Calculated properties

AuIr3Ti2 in P4/nmm, (001) surface plane
functional: r²SCAN
vacuum work function: 5.22 eV

Cs3Pb2F11 in I4/mmm
functional: r²SCAN
V/N: 22.5 Å³/atom

NbOCl2F in P-1
functional: r²SCAN+rVV10
density ρ: 3.08 g/cm³
E_compound − E_competing phases: -2 meV atom⁻¹
atomization energy per atom: 5.04 eV atom⁻¹

alpha-sodium aluminium hydride
functional: rev-vdW-DF2
density ρ: 1.31 g/cm³
E_compound − E_competing phases: -21 meV atom⁻¹
experiment: density = 1.28 g/cm³ (tetragonal)

ordered Li2Hg0.25Cd0.75Cl4 in Pm, (001) surface plane, alt. termination
functional: r²SCAN+rVV10
remark: may be polar
surface energy per unit area: 0.48 J/m²

rock-salt zirconium(II) oxide in Fm-3m, (111) surface plane, alt. termination
functional: r²SCAN+rVV10
surface energy per unit area: 1.11 J/m²

GaSe, doped with 10^17.9 cm⁻³ Zn and 10^20.7 cm⁻³ Te, grown at 900 °C with anion share 0.7
functional: VASP (PBEsol with hybrid band edges)
remark: in holes, at the solubility limit
log₁₀(doping limit/cm⁻³): 15.42

B2 AlPt in Pm-3m
functional: PBE
V/N: 14.8 Å³/atom

PdLa in I41/amd
functional: PBE
V/N: 26.0 Å³/atom

AlTaB4 in P6/mmm, (0001) surface plane, alt. termination
functional: r²SCAN
surface energy per unit area: 1.82 J/m²

Pt3Rh on Au(111) with an interlayer of Pd (T = 50 °C, strain = +2%)
functional: our DFT code (PBE)
d-band center: -1.81 eV
minimum energy change for swapping with a second-layer atom: -0.21 eV
E_ads(CO): -2.25 eV
ν_M–CO (atop): 521 cm-1
atop CO C-O stretch: 2030 cm-1

Si: the Si(001) surface with 1 C, 1 O and 2 H added, structure 2a4c8d
functional: our DFT code (PBEsol)
energy change from the start: -3.44 eV